Computed values

InSbSTe$_{2}$, ultrathin sheet | PBEsol (remark: doubtful) | electron affinity: 4.9 eV
Mg$_{2}$GeO$_{2}$Se$_{2}$ (No. 8), -4.5% strain applied along the [010] axis | PBEsol | volume: 19 Å³/atom
Nb$_{2}$GaC MAX phase (No. 194) | rVV10 | calculated band gap: 0.0 eV
Mn$_{3}$TeO$_{6}$ (No. 148), (11$\bar{2}$0)-plane biaxial strain: -1.5% | PBEsol (remark: not the ground state) | largest spin moment on one atom: 4.433 μB | energy relative to the unstrained cell: 3.361 meV/atom | mean in-plane stress, positive in tension: -2.863 GPa
ScLuO$_{3}$ (No. 12) | PBE | mean distance from the Sc site to its 6 nearest neighbours: 2.179 Å
Ba$_{2}$LaTaO$_{6}$ (No. 25), at 2 GPa | r2SCAN | calculated band gap: 3.4 eV
B2 TiRh (Pm-3m) | PBE | density of states within about 0.2 eV of the Fermi level: 1.382 states/eV per atom | mean Fermi velocity: 3.498 10⁵ m/s
OsTeSe (No. 31), in the FeTeSe lattice | HSE06 | calculated band gap: 1.1 eV